DFT results

Formula	System	Theory	Remark	ECN(O)	Mean O bond length [Å]
tetragonal (P42/nmc) Hf0.5Zr0.5O2 with Tm on 6.25% of the cation sites and compensating vacancies on 1.56% of the O sites	stress-free, one quasi-random Hf15Zr15Tm2O63 cell	r2SCAN+rVV10	-	3.4	2.158
antipolar Pbca phase of HfO2 with La and Ta substituted on 6.25% and 6.25% of the cation sites, respectively	clamped to the polar phase's (001) plane at +2% biaxial strain, in its own lowest orientation, one quasi-random Hf28La2Ta2O64 cell	r2SCAN+rVV10	-	3.3	2.147
polar orthorhombic (space group No. 29) ZrO2 co-substituted with La (3.12% of cation sites) and Sc (3.12% of cation sites) plus compensating O-site vacancies (1.56% of O sites)	stress-free, one quasi-random Zr30LaScO63 cell	r2SCAN+rVV10	-	3.4	2.146
aluminum and phosphorus co-doped tetragonal-phase HfO2 (P42/nmc), at 3.12% and 3.12% of cation sites, respectively	stress-free, one quasi-random Hf30AlPO64 cell	r2SCAN+rVV10	the tetragonal cell is distorted, and is tetragonal only on average	3.1	2.078
antipolar orthorhombic (Pbca) Hf0.5Zr0.5O2 with Y on 12.5% of the cation sites and compensating vacancies on 3.12% of the O sites	clamped to the polar phase's (001) plane at -2% biaxial strain, in its own lowest orientation, one quasi-random Hf14Zr14Y4O62 cell	r2SCAN+rVV10	-	3.4	2.140
Li-Y codoped zincblende ZnO with 16.7% and 16.7% of the cations replaced, respectively	stress-free, one quasi-random Zn32Li8Y8O48 cell	r2SCAN+rVV10	-	3.9	1.997
polar orthorhombic (space group No. 29) HfO2 co-substituted with La (3.12% of cation sites) and Y (3.12% of cation sites) plus compensating O-site vacancies (1.56% of O sites)	stress-free, one quasi-random Hf30LaYO63 cell	r2SCAN+rVV10	-	3.4	2.134
(Sr, Nb) co-doped monoclinic ZrO2 (P21/c) with 3.12% Sr and 6.25% Nb on the cation sites	stress-free, one quasi-random Zr29Nb2SrO64 cell	r2SCAN+rVV10	-	3.4	2.137
antipolar Pbca phase of HfO2 with Sc and P substituted on 3.12% and 3.12% of the cation sites, respectively	stress-free, one quasi-random Hf30ScPO64 cell	r2SCAN+rVV10	-	3.3	2.091
aluminum and phosphorus co-doped tetragonal-phase HfO2 (P42/nmc), at 9.38% and 9.38% of cation sites, respectively	stress-free, one quasi-random Hf26Al3P3O64 cell	r2SCAN+rVV10	the tetragonal cell is distorted, and is tetragonal only on average	2.7	1.977
calcium and niobium co-doped tetragonal-phase HfO2 (P42/nmc), at 6.25% and 12.5% of cation sites, respectively	stress-free, one quasi-random Hf26Nb4Ca2O64 cell	r2SCAN+rVV10	the tetragonal cell is distorted, and is tetragonal only on average	3.0	2.102
monoclinic (P21/c) HfO2 with Mg on 3.12% of the cation sites and Nb on 6.25% of the cation sites	stress-free, one quasi-random Hf29Nb2MgO64 cell	r2SCAN+rVV10	-	3.4	2.119
vacancy-compensated Ce-doped Zn0.67Mg0.33O in the layered hexagonal phase, kept flat, with 2.08% Ce and 2.08% vacancies per cation site	stress-free, one quasi-random Zn30Mg16CeO48 cell	r2SCAN+rVV10	-	4.5	2.035
Ti-alloyed polar Pca2₁ Hf0.5Zr0.5O2 with Ti on 12.5% of cation sites	clamped to the polar phase's (111) plane at +2% biaxial strain, in its own lowest orientation, one quasi-random Hf14Zr14Ti4O64 cell	r2SCAN+rVV10	-	3.2	2.110